Calculated properties

SiBr2I⁺ formation from gaseous SiHBr2I⁺ by neutral loss of H by ωB97M-V//ωB97X-D3(BJ) (remark: not checked against measurements) -> dissociation energy at 0 K 1.44 eV
bare Ru(0001) slab, Cl atom (in Cl4Ta; bonded to Ta, and to Ru of the surface; one of 3 alike) of the adsorbed product of the step TaCl5 → TaCl4* + Cl*, coverage 0.99 per nm² by RPBE ΔSCF on r2SCAN+rVV10 geometries (remark: not checked against measurements; the product may have lower forms) -> core-level Cl 2p3/2 binding-energy shift (relative to Cl bonded to Ta in gaseous TaCl5, the mean over its unlike such atoms, after adding the adsorbate-free surface's work function) -2.13 eV
wz-ZnO with La and compensating vacancies on 4.17% and 2.08% of the cation lattice sites, respectively, stress-free, one quasi-random Zn45La2O48 cell, single domain by r2SCAN+rVV10 (remark: not checked against measurements) -> piezoelectric constant e33 1.45 C/m², piezoelectric constant e31 -0.52 C/m², piezoelectric constant e15 -0.44 C/m², piezoelectric constant e31,f of a clamped film -1.24 C/m²
a free-standing (111) film of 3 cation layers cut from polar orthorhombic (Pca21) Hf0.5Zr0.5O2, polar axis c, Hf and Zr in alternate planes, bare by PBEsol on r2SCAN+rVV10 geometries (remark: not checked against measurements; includes the effect of the field from its faces' net charge) -> excess energy per surface area (mean of both faces, relative to the crystal) 1.284 J/m², energy relative to the bulk monoclinic (P21/c) phase 661.3 meV per cation
the gas-phase dissociative ionization e⁻ + GaH(OiPr) → GaH⁺ + OiPr + 2 e⁻ by r2SCAN-D4//ωB97X-D3(BJ) (remark: not checked against measurements) -> thermochemical threshold energy at 0 K 10.83 eV
AlN(10-10), with one NH2 on each top Al and one H on each top N, band of the umbrella of CH3 bonded to N (3 modes per cell) at the reacting site after the step N-H* + Hf(NEtMe)4 → N-Hf(NEtMe)3* + HNEtMe, 0.9 nm² cell by rev-vdW-DF2 (remark: not checked against measurements; the product may have lower forms) -> infrared intensity (per cell, field normal to the surface) 0.1 km/mol
carbon (space group Fd-3m, no. 227), Tl substituting for C at the (111) coherent twin boundary, charge -1 by HSE06 on r2SCAN geometries (remark: not checked against measurements) -> segregation energy (on the site nearest the fault plane, negative if bound) -0.606 eV
amorphous gallium-zinc oxide (1:2 Ga:Zn), O atom (bonded to 1 Ga and 2 Zn at 1.92 to 1.94 Å), defect-free, quenched sample 2 by r2SCAN with semicore states (remark: such values missed their lab check; a learned potential made the glass) -> quadrupole coupling C_Q of ¹⁷O 5.03 MHz
non-crystalline SiBCN with 8 atom % H (represented by Si28B24N54C8H10), one Kr atom, at one cell's bottleneck, in a ring of 5 Si, 4 B, 1 C and 8 N atoms, centred 1.68 Å from the nearest atom of the undisturbed glass, closest contact Kr to H 1.94 Å by r2SCAN+rVV10 (remark: not checked against measurements; the glass is a bond-switching model) -> barrier to permeation (highest point of the easiest path through the glass, relative to the free gas) 1.10 eV, barrier to diffusion (highest point of the easiest path through the glass, relative to the lowest site) 1.42 eV, zero-point correction to the barrier to permeation 0.02 eV
elementary step Rh(CH2CHCH)(CO)2* → Rh(CO)2* + CH2CHCH* on Rh(111) at an O precoverage of 9.9 nm⁻², 1.01 nm² cell by RPBE//rev-vdW-DF2 (remark: the layer rearranges into a higher form than its reference, and a lower one may exist; the search may have missed a lower arrangement of the layer) -> activation barrier from the adsorbed reactant 1.34 eV, reverse activation barrier from the separately adsorbed products 1.60 eV
third transition state in the aqueous cleavage of the Si-Si bond of SiH2(OH)-SiF3 (a cluster model of silicon) by water, 3 further explicit waters, in pure water, associative path; at this point: Si-Si breaks by B3LYP-D4/C-PCM -> Si-Si distance (bond to the leaving group) 2.842 Å, magnitude of the imaginary frequency 68 cm-1
layered hexagonal Al0.67Sc0.33N (layers constrained to be planar) doped with 6.25% Be on the cation sublattice and charge-compensated by 2.08% vacancies on the N sublattice, stress-free, one quasi-random Al29Sc16Be3N47 cell by HSE06 on r2SCAN+rVV10 geometries (remark: this method missed its lab check) -> calculated band gap (counting any defect levels) 1.7 eV
α-cristobalite SiO2(101) with 4.9 single silanols per nm², Sn atom (in Cl3H2HfO3Sn; bonded to 3 O, and to 2 O of the surface) of the adsorbed product of the step Sn-O-H* + HfCl4 → Sn-O-HfCl3* + HCl (earlier: SnCl4 binds at O-H and loses Cl as HCl, then H2O replaces the grafted group's Cl with OH, releasing HCl (three times)), coverage 0.61 per nm² by r2SCAN ΔSCF on r2SCAN+rVV10 geometries (remark: its lab check passed, but had no case like this; its calibration, in a metal, may not carry over; the product may have lower forms) -> core-level Sn 3d5/2 binding energy (from the vacuum level of the adsorbate-free surface, calibrated to one measured line) 493.80 eV
baddeleyite-type hafnium dioxide, C(O) center, on the O site with 3 Hf neighbours at a mean 2.08 Å, net spin 1 μB at charge +3 and 0 μB at charge +2 by HSE06 (remark: it has rearranged away from the named sites; one charge is never the lowest (negative U); the spin is unsure; such values missed their lab check) -> relaxation energy (charge +3, from the geometry of charge +2) 1.19 eV, Huang Rhys factor (charge +3, from the geometry of charge +2) 28, effective phonon energy (charge +3, along the +3/+2 configuration coordinate) 38 meV, relaxation energy (charge +2, from the geometry of charge +3) 1.11 eV, Huang Rhys factor (charge +2, from the geometry of charge +3) 27, effective phonon energy (charge +2, along the +3/+2 configuration coordinate) 35 meV
monoclinic zirconium oxide (space group P21/c, no. 14), Cl(O) center, charge +2, spin 1/2, on the O site with 3 Zr at a mean 2.09 Å, about C1 symmetry, nucleus: Zr with 6 O at 2.03 to 2.20 Å and 1 Cl at 2.48 Å, 4.2 Å from the atom with the most spin by PBEsol on HSE06 geometries (remark: this charge is never the stable one) -> quadrupole coupling eQVzz/h of ⁹¹Zr -28.6 MHz, net spin on the atom (in its Voronoi cell) 0.000 electrons
diamond cubic elemental silicon, N(Si) center, net spin 1 μB at charge 0 and 0 μB at charge -1 by HSE06 + one-dimensional multiphonon theory (remark: such values missed their lab check badly, and real capture can be far faster) -> direct multiphonon capture cross-section at 300 K (electron capture at charge 0) 5.5e-14 cm², direct multiphonon capture cross-section at 150 K (electron capture at charge 0) 8.9e-14 cm², direct multiphonon capture cross-section at 450 K (electron capture at charge 0) 4e-14 cm², direct multiphonon capture coefficient at 300 K (electron capture at charge 0) 1.1e-06 cm³/s, activation energy of the capture cross-section near 300 K (electron capture at charge 0) -0.02 eV
reaction Zn(hfac)* → Zn* + hfac* on Ir(111), hfac: hexafluoroacetylacetonate by RPBE//rev-vdW-DF2 -> activation barrier from the adsorbed reactant 0.74 eV
Mo(110) (clean surface), reaction MoCl5 → MoCl4* + Cl* at a full inhibitor layer of benzotriazole (bound by benzotriazole → C6H5N3*; 2.0 per nm²), 1.54 nm² cell by r2SCAN+rVV10 (remark: not checked against measurements; the inhibitors move aside, over an unknown barrier) -> reaction energy (from the separated reactants to the adsorbed products) -4.53 eV
N2⁺ + Ir⁻ ion-pair channel in gas-phase electron–Ir(N2) collisions by CCSD(T)//ωB97X-D3(BJ) (remark: not checked against measurements) -> thermochemical threshold energy at 0 K 14.81 eV
the reaction B2* → 2 B* on Al-terminated θ-CuAl2(001) by harmonic transition-state theory on optB88-vdW//rev-vdW-DF2 (remark: the same calculation in rev-vdW-DF2 missed its lab check on barriers; the saddle has no imaginary mode on a rigid slab; the surface itself rearranges; the barrier may be too low, as DFT didn't follow the whole path) -> log10 of the forward rate constant in s⁻¹ (200 °C) 2.7, log10 of the forward rate constant in s⁻¹ (300 °C) 4.5, log10 of the forward rate constant in s⁻¹ (400 °C) 5.8, log10 of the backward rate constant in s⁻¹ (300 °C, per site at unit coverages) 5.9
amorphous In-Ga-Zn oxide (In:Ga:Zn = 2:1:2), Ga atom (bonded to 4 O at 1.79 to 1.87 Å) (the lower in coupling of 2 such), defect-free, quenched sample 4 by HSE06 on r2SCAN geometries (remark: such values missed their lab check; a learned potential made the glass) -> quadrupole coupling C_Q of ⁷¹Ga -22.4 MHz
zirconium (space group P63/mmc, no. 194), substitutional Li solute on the Zr site at the (0001) deformation fault (I2) by r2SCAN -> distance from Li to its nearest atom (on the site nearest the fault plane) 3.201 Å, distance from Li to its nearest atom (far from the fault) 3.164 Å, relaxation volume (far from the fault) -5.9 Å³
bare a-InGaZnO4, C atom (bonded to 3 F and C; C-F 1.33 to 1.39 Å, C-C 1.51 Å) of intact adsorbed hexafluoroacetylacetone (enol), coverage 0.86 per nm² by PBEsol ΔSCF on r2SCAN+rVV10 geometries (remark: its lab check passed, but had no case like this; one small patch, and a learned potential made the glass; at best metastable, as a reacted form is lower; a bond of the surface opens) -> core-level C 1s binding energy (from the vacuum level of the adsorbate-free surface, calibrated to one measured line) 297.88 eV
interstitially incorporated Ru in amorphous GeSe2, mean over cells' lowest sites by HSE06 on r2SCAN geometries (remark: not checked against measurements; a learned potential made the glass; the guest binds to a flaw of the glass in some cells; an electronic state is unsure) -> transition level above valence band (+2/+1) 0.03 eV, transition level above valence band (+1/0) 0.51 eV, transition level above valence band (0/-1) 1.36 eV